| compound | method | remark | ω_max(Γ) [1/cm] |
|---|---|---|---|
| B2 TiNi | MEAM (force field) | without LO-TO splitting | 234 |